Calculated properties

Cu2MnSiS4 (No. 31)
functional: DFT (r2SCAN)
free path beyond which half of the heat is carried at 300 K by the Boltzmann equation in r2SCAN: 115.7 nm
share of the heat-carrying phonons' scattering that is by four-phonon collisions at 300 K by the Boltzmann equation in r2SCAN: 12.7 %

14H-SiC (P3m1)
functional: DFT (r2SCAN)
free path beyond which half of the heat is carried at 300 K by the Boltzmann equation in r2SCAN: 541.0 nm
mean lattice thermal conductivity with one isotope of each element at 300 K by the Boltzmann equation in r2SCAN: 382.46 W/(m K)
share of the heat-carrying phonons' scattering that is by four-phonon collisions at 300 K by the Boltzmann equation in r2SCAN: 1.1 %

Gd3GaO6 (Cmc21)
functional: DFT (r2SCAN)
free path beyond which half of the heat is carried at 300 K by the Boltzmann equation in r2SCAN: 65.3 nm
share of the heat-carrying phonons' scattering that is by four-phonon collisions at 300 K by the Boltzmann equation in r2SCAN: 6.0 %

AgCoF6 (No. 2)
functional: DFT (r2SCAN)
free path beyond which half of the heat is carried at 300 K by the Boltzmann equation in r2SCAN: 14.6 nm
share of the heat-carrying phonons' scattering that is by four-phonon collisions at 300 K by the Boltzmann equation in r2SCAN: 16.8 %

CdPo (No. 216)
functional: DFT (r2SCAN)
free path beyond which half of the heat is carried at 300 K by the Boltzmann equation in r2SCAN: 153.9 nm
share of the heat-carrying phonons' scattering that is by four-phonon collisions at 300 K by the Boltzmann equation in r2SCAN: 61.3 %

HgSnAs2 (No. 122)
functional: DFT (r2SCAN)
free path beyond which half of the heat is carried at 300 K by the Boltzmann equation in r2SCAN: 15.3 nm
share of the heat-carrying phonons' scattering that is by four-phonon collisions at 300 K by the Boltzmann equation in r2SCAN: 35.5 %

Hf3CuN (No. 63)
functional: DFT (r2SCAN)
free path beyond which half of the heat is carried at 300 K by the Boltzmann equation in r2SCAN: 40.6 nm
share of the heat-carrying phonons' scattering that is by four-phonon collisions at 300 K by the Boltzmann equation in r2SCAN: 5.0 %

SnGeO3 (No. 148)
functional: r2SCAN+rVV10
free path beyond which half of the heat is carried at 300 K by the Boltzmann equation in r2SCAN: 206.8 nm
mean lattice thermal conductivity with one isotope of each element at 300 K by the Boltzmann equation in r2SCAN: 21.53 W/(m K)
share of the heat-carrying phonons' scattering that is by four-phonon collisions at 300 K by the Boltzmann equation in r2SCAN: 2.7 %

VO2(B)
functional: DFT (r2SCAN)
free path beyond which half of the heat is carried at 300 K by the Boltzmann equation in r2SCAN: 38.3 nm
share of the heat-carrying phonons' scattering that is by four-phonon collisions at 300 K by the Boltzmann equation in r2SCAN: 8.3 %

Tm2C2Te (No. 15)
functional: r2SCAN+rVV10
free path beyond which half of the heat is carried at 300 K by the Boltzmann equation in r2SCAN: 11.4 nm
share of the heat-carrying phonons' scattering that is by four-phonon collisions at 300 K by the Boltzmann equation in r2SCAN: 11.3 %
rise in the lattice thermal conductivity in r2SCAN with dispersion forces at 300 K with one isotope of each element: 1.05 %

MnPt2Se6 (No. 12)
functional: r2SCAN+rVV10
free path beyond which half of the heat is carried at 300 K by the Boltzmann equation in r2SCAN: 101.8 nm
share of the heat-carrying phonons' scattering that is by four-phonon collisions at 300 K by the Boltzmann equation in r2SCAN: 5.9 %

NaGdTi2O6 (No. 31)
functional: DFT (r2SCAN)
free path beyond which half of the heat is carried at 300 K by the Boltzmann equation in r2SCAN: 22.7 nm
share of the heat-carrying phonons' scattering that is by four-phonon collisions at 300 K by the Boltzmann equation in r2SCAN: 6.8 %

Gd5Y3O12 (No. 24)
functional: DFT (r2SCAN)
free path beyond which half of the heat is carried at 300 K by the Boltzmann equation in r2SCAN: 141.9 nm
share of the heat-carrying phonons' scattering that is by four-phonon collisions at 300 K by the Boltzmann equation in r2SCAN: 2.1 %
rise in the lattice thermal conductivity in r2SCAN at 300 K with one isotope of each element: 0.57 %

LaRhI (No. 164)
functional: r2SCAN+rVV10
free path beyond which half of the heat is carried at 300 K by the Boltzmann equation in r2SCAN: 16.0 nm
share of the heat-carrying phonons' scattering that is by four-phonon collisions at 300 K by the Boltzmann equation in r2SCAN: 7.7 %

Cu3AsSe2S2 (No. 5)
functional: DFT (r2SCAN)
free path beyond which half of the heat is carried at 300 K by the Boltzmann equation in r2SCAN: 93.9 nm
share of the heat-carrying phonons' scattering that is by four-phonon collisions at 300 K by the Boltzmann equation in r2SCAN: 11.4 %

Sc3AlN2 (No. 194)
functional: DFT (r2SCAN)
free path beyond which half of the heat is carried at 300 K by the Boltzmann equation in r2SCAN: 23.1 nm
share of the heat-carrying phonons' scattering that is by four-phonon collisions at 300 K by the Boltzmann equation in r2SCAN: 7.0 %